First-principles data

benzene adsorbed on Ru(0001), with a quarter layer of O in hcp hollows (2×2), molecular adsorption, coverage 0.99 nm⁻² by rev-vdW-DF2 -> shortest C(adsorbate)-Ru(surface) bond length 2.22 Å